1. amorphous In-Ga-Zn oxide (In:Ga:Zn = 1:4:1), O atom (bonded to 2 Ga and 1 Zn; 3.75 Å from the defect) at interstitial H (charge -1; as a hydroxyl; nearest metals Ga at 2.4 Å, Zn at 2.4 Å, Ga at 2.5 Å, Ga at 2.5 Å and In at 2.8 Å): LAK on r²SCAN geometries (remark: such values missed their lab check; a learned potential made the glass; metals trap two of the electrons, and in HSE06 such forms are almost never as stable as charge +1) ¹⁷O quadrupolar coupling constant C_Q 4.73 MHz
2. amorphous InGaZnO_x (In/Ga/Zn molar ratio 2/3/1), O atom (of a hydroxyl; neighbours Ga at 1.85 Å (which has 4 O), Zn at 2.11 Å (5 O); H at 0.980 Å; 0.98 Å from the defect) at interstitial H (charge -1; as a hydroxyl; nearest metals Ga at 2.3 Å, Zn at 2.5 Å, Zn at 2.8 Å, Ga at 2.9 Å and In at 2.9 Å): LAK on r²SCAN geometries (remark: such values missed their lab check; a learned potential made the glass; it may ionize in a larger cell; metals trap two of the electrons, and in HSE06 such forms are almost never as stable as charge +1; the sign means little, as η is near 1) ¹⁷O quadrupolar coupling constant C_Q -6.24 MHz, asymmetry parameter of the nuclear quadrupole interaction 0.91
3. amorphous Ga-Zn oxide (Ga:Zn = 2:1), O atom (bonded to 2 Ga and 1 Zn; 2.71 Å from the defect) at interstitial H (charge -1; as a hydroxyl; nearest metals Ga at 2.4 Å, Ga at 2.6 Å, Ga at 2.8 Å, Ga at 2.9 Å and Ga at 3.1 Å): HSE06 on r²SCAN geometries (remark: such values missed their lab check; a learned potential made the glass; metals trap two of the electrons) ¹⁷O quadrupolar coupling constant C_Q 5.45 MHz
4. indium gallium oxide (amorphous, 1 In per 2 Ga), O atom (bonded to 3 Ga at 1.78 to 1.94 Å), defect-free, melt-quenched sample 3: r²SCAN (remark: such values missed their lab check; a learned potential made the glass) ¹⁷O quadrupolar coupling constant C_Q 5.05 MHz, asymmetry parameter of the nuclear quadrupole interaction 0.74